{"formula": "SnSi11", "sg": "Cm", "xc": "PET-OMat-S (machine-learned potential)", "VRH shear modulus G [GPa]": 54.60, "Young's modulus (Voigt–Reuss–Hill average) [GPa]": 133.5, "polycrystalline Poisson's ratio ν (Hill average)": 0.223, "HV (empirical estimate) [GPa]": 8.244, "longitudinal wave speed cL in a polycrystal [km s⁻¹]": 7.450, "speed of sound (shear waves, polycrystal) [km s⁻¹]": 4.450}
{"formula": "In2AsSb", "sg": "P3m1", "case": "on the lattice of In2PSb", "xc": "PBE", "VRH shear modulus G [GPa]": 20.83, "Young's modulus (Voigt–Reuss–Hill average) [GPa]": 55.28, "elastic tensor component C11 [GPa]": 82.53, "elastic tensor component C12 [GPa]": 42.51, "elastic tensor component C13 [GPa]": 32.09, "elastic tensor component C33 [GPa]": 100.2}
{"formula": "ZrTaSe2", "sg": "P-6m2", "xc": "SevenNet-0 (machine-learned potential)", "VRH shear modulus G [GPa]": 28.48, "Young's modulus (Voigt–Reuss–Hill average) [GPa]": 76.34, "elastic tensor component C11 [GPa]": 95.57, "elastic tensor component C12 [GPa]": 51.03, "elastic tensor component C13 [GPa]": 42.57, "elastic tensor component C33 [GPa]": 335.2}
{"formula": "TiSiC2", "sg": "P63mc", "xc": "PBEsol", "VRH shear modulus G [GPa]": 71.78, "Young's modulus (Voigt–Reuss–Hill average) [GPa]": 191.1, "elastic tensor component C11 [GPa]": 342.2, "elastic tensor component C12 [GPa]": 119.2, "elastic tensor component C13 [GPa]": 101.6}
{"formula": "Cu2K3Rb3O2", "sg": "P-4m2", "xc": "PBE", "VRH shear modulus G [GPa]": 9.69, "Young's modulus (Voigt–Reuss–Hill average) [GPa]": 24.04, "elastic tensor component C11 [GPa]": 33.26, "elastic tensor component C12 [GPa]": 6.51, "elastic tensor component C13 [GPa]": 6.57}
{"formula": "Cs2NaInCl6", "sg": "Fm-3m", "xc": "r2SCAN", "VRH shear modulus G [GPa]": 13.63, "Young's modulus (Voigt–Reuss–Hill average) [GPa]": 34.26, "elastic tensor component C11 [GPa]": 45.52, "elastic tensor component C12 [GPa]": 12.42, "elastic tensor component C44 [GPa]": 11.97}
{"formula": "MgCdInGa3O8", "sg": "R3m", "xc": "SevenNet-l3i5 (machine-learned potential)", "VRH shear modulus G [GPa]": 55.61, "Young's modulus (Voigt–Reuss–Hill average) [GPa]": 148.5, "elastic tensor component C11 [GPa]": 231.4, "elastic tensor component C12 [GPa]": 107.0, "elastic tensor component C13 [GPa]": 99.41, "elastic tensor component C33 [GPa]": 276.5}
{"formula": "AlFe2V", "sg": "Fm-3m", "xc": "revPBE", "VRH shear modulus G [GPa]": 134.7, "Young's modulus (Voigt–Reuss–Hill average) [GPa]": 332.7, "elastic tensor component C11 [GPa]": 387.5, "elastic tensor component C12 [GPa]": 120.4, "elastic tensor component C44 [GPa]": 135.4, "polycrystalline Poisson's ratio ν (Hill average)": 0.235}
{"formula": "Mg5Cd2O7", "sg": "R-3m", "xc": "MACE-MPA-0 (machine-learned potential)", "VRH shear modulus G [GPa]": 79.26, "Young's modulus (Voigt–Reuss–Hill average) [GPa]": 200.6, "elastic tensor component C11 [GPa]": 255.4, "elastic tensor component C12 [GPa]": 85.79, "elastic tensor component C13 [GPa]": 80.34, "elastic tensor component C33 [GPa]": 280.3}
{"formula": "In7P5As2", "sg": "Imm2", "case": "Imm2 order with 29% unlike pairs", "xc": "GFN1-xTB (tight binding)", "VRH shear modulus G [GPa]": 21.92, "Young's modulus (Voigt–Reuss–Hill average) [GPa]": 58.93}
{"formula": "Nb4TaHfN6", "sg": "P3m1", "xc": "MACE-MPA-0 (machine-learned potential)", "VRH shear modulus G [GPa]": 165.2, "Young's modulus (Voigt–Reuss–Hill average) [GPa]": 432.3, "elastic tensor component C11 [GPa]": 625.5, "elastic tensor component C12 [GPa]": 254.1, "elastic tensor component C13 [GPa]": 223.4, "elastic tensor component C33 [GPa]": 743.6}
{"formula": "TiHfS4", "sg": "P3m1", "xc": "PET-OMAD-S+D3(BJ) (machine-learned potential)", "VRH shear modulus G [GPa]": 28.04, "Young's modulus (Voigt–Reuss–Hill average) [GPa]": 70.27, "elastic tensor component C11 [GPa]": 135.3, "elastic tensor component C12 [GPa]": 29.29, "elastic tensor component C13 [GPa]": 16.37, "elastic tensor component C33 [GPa]": 63.93}
{"formula": "Cu2AgCl3", "sg": "I-4m2", "xc": "GFN1-xTB (tight binding)", "VRH shear modulus G [GPa]": 9.27, "Young's modulus (Voigt–Reuss–Hill average) [GPa]": 26.31, "elastic tensor component C11 [GPa]": 67.12, "elastic tensor component C12 [GPa]": 40.75, "elastic tensor component C13 [GPa]": 51.25}
{"formula": "In2SeS", "sg": "P3m1", "xc": "PBE+D3(BJ)", "VRH shear modulus G [GPa]": 16.49, "Young's modulus (Voigt–Reuss–Hill average) [GPa]": 41.76, "elastic tensor component C11 [GPa]": 70.11, "elastic tensor component C12 [GPa]": 24.61, "elastic tensor component C13 [GPa]": 14.51}
{"formula": "Mn2FePdNi12", "sg": "Pmmm", "xc": "PET-OMat-S (machine-learned potential)", "VRH shear modulus G [GPa]": 86.00, "Young's modulus (Voigt–Reuss–Hill average) [GPa]": 222.4}
{"formula": "cubic perovskite SnMgO3", "xc": "CHGNet 0.3.0 (machine-learned potential)", "VRH shear modulus G [GPa]": 51.48, "Young's modulus (Voigt–Reuss–Hill average) [GPa]": 142.2, "elastic tensor component C11 [GPa]": 311.0, "elastic tensor component C12 [GPa]": 142.0, "elastic tensor component C44 [GPa]": 36.53, "polycrystalline Poisson's ratio ν (Hill average)": 0.381}